Calculated properties

At the PBE0 level, Al substituting for Tl in PdTl2Cl6 (Fm-3m) (1 in 8) shows a calculated widest gap near the Fermi level of 2.563 eV and a calculated gap between filled and empty levels of 2.563 eV.